DFT results

NaLaTe2 (space group P-3m1) by PBEsol -> hole mass (harmonic mean over directions) 0.444 m_e, shear modulus (Hill average) 15.21 GPa, Young's modulus (Hill average) 38.51 GPa, elastic constant C11 53.48 GPa, elastic constant C12 22.07 GPa
BaZnGa$_2$Al (space group I-4m2), uniaxially strained by -1% along [001] by r2SCAN -> lattice constant a 4.466 Å, lattice constant c 11.04 Å, density 5.571 g/cm³, mean distance to the nearest neighbour 2.805 Å, shortest distance from Al to its first shell of neighbours 2.654 Å, longest distance from Al to its first shell of neighbours 2.654 Å
KGaTe$_2$ (space group I-42d) by HSE06 -> calculated smallest direct gap 2.182 eV
BaAu$_2$SiSe$_4$ (space group I222) by LDA (remark: doubtful: it relaxed to a cell whose proportions differ from the given one's by over 8%) -> volume 25.3 Å³ per atom
ScGa$_4$N$_5$ (space group I4/m) by HSE06 -> calculated band gap 2.81 eV
RhPt$_2$Zn (space group Cmmm), biaxially strained by -4.5% in the (001) plane by LDA -> volume 13.3 Å³ per atom
Sr2GaSi (space group Amm2) by PBEsol -> formation energy -0.48 eV per atom
CsRbIn2I6 (space group Cm) by PBEsol -> volume 51.5 Å³ per atom
germanium oxide (space group Pna2$_1$) by AM05 -> calculated smallest direct gap 3.450 eV; vs experiment: GeO2 (rutile, P42/mnm): band gap = 4.68 eV
Ti$_2$Pt$_2$PbSi (space group R3m) by WC -> calculated band gap 0.71 eV
B5N4As (space group I-4) by HSE06+BSE -> refractive index at 589 nm with excitons 2.423
CuZnAs (space group P6$_3$mc) by LDA -> density of states within about 0.2 eV of the Fermi level 0.107 states/eV per atom